Computed values

Compound & Space group & System & Theory & Result \\
\hline
In3AlO6 & R3 & - & SevenNet-0 (machine-learned potential) & lowest optical phonon at the zone centre (negative if imaginary) 123.3 cm⁻¹ \\
Al₃Cu₂Ni & P-3m1 & - & PBE & energy of formation -0.4 eV per atom \\
Co3Te4 & Fd-3m & +3% biaxial strain in the (001) plane & PBEsol & net moment 0.0 μB per atom \\
NbTiCrN₃ & P-3m1 & - & PET-OMat-S (machine-learned potential) & volume 10 Å³ per atom \\